| Formula | Space group | Theory | Result |
|---|---|---|---|
| MnAlPaO5 | C2/c | r²SCAN+U | distance to the next valence band of its spin 0.28 eV |
| MoBr2Cl2 | C2/m | r²SCAN+U+rVV10 | distance to the next valence band of its spin 0.10 eV |
| Cs2U3PuO12 | R-3m | r2SCAN | distance to the next valence band of its spin 0.22 eV; distance to the valence top of the other spin 1.20 eV |
| Cu2MnSnTe2Se2 | C2 | r²SCAN+rVV10 | distance to the next valence band of its spin 0.03 eV |
| Tl2PaSb2S6 | C2/m | r²SCAN+rVV10 | distance to the next valence band of its spin 1.30 eV; distance to the valence top of the other spin 1.36 eV |
| Cs2NaAgF6 | Fm-3m | r2SCAN | distance to the next valence band of its spin 0.00 eV |
| Fe5O3F7 | C2 | r²SCAN+U | distance to the next valence band of its spin 0.08 eV; distance to the valence top of the other spin 0.21 eV |
| copper(II) orthovanadate (Cu3V2O8) | P21/c | r2SCAN | distance to the next valence band of its spin 0.12 eV |
| KCuPO4·H2O | P21/c | r2SCAN | distance to the next valence band of its spin 0.00 eV |
| CuMnIO6 | P42nm | r2SCAN | distance to the next valence band of its spin 0.40 eV |
| K2OsBr6 | I4/mmm | r²SCAN+rVV10 | distance to the next valence band of its spin 0.43 eV |
| TlSrCrCl6 | P-31c | r²SCAN+U+rVV10 | distance to the next valence band of its spin 0.22 eV |
| dipotassium hexaiodorhenate (K2ReI6) | P21/c | r²SCAN+rVV10 | distance to the next valence band of its spin 0.06 eV |
| MgMnP2O7 | P-1 | r²SCAN+U | distance to the next valence band of its spin 0.07 eV |
| CrVSe3 | P21/m | r2SCAN | distance to the next valence band of its spin 0.29 eV |
| copper sulphate (CuSO4) | P-42c | r2SCAN | distance to the next valence band of its spin 0.21 eV |
| RbRuH2Cl8 | P-1 | r²SCAN+rVV10 | distance to the next valence band of its spin 0.00 eV |
| BaGd2ZnO5 | Pnma | r2SCAN | distance to the next valence band of its spin 0.00 eV |
| CuAs2F8 | C2/m | r²SCAN+rVV10 | distance to the next valence band of its spin 0.14 eV |
| SrMn2As2 | I4/mmm | r2SCAN | distance to the next valence band of its spin 0.20 eV |
| Cs2NaTiF6 | C2/m | r²SCAN+U | distance to the next valence band of its spin 0.07 eV |
| Rb2Cu2NiF6 | C2/m | r²SCAN+U | distance to the next valence band of its spin 0.06 eV |
| GdYO2Se | P3m1 | r2SCAN | distance to the next valence band of its spin 0.00 eV |
| Na2Eu(CO3)F3 | Pbca | r2SCAN | distance to the next valence band of its spin 0.00 eV; distance to the valence top of the other spin 0.19 eV |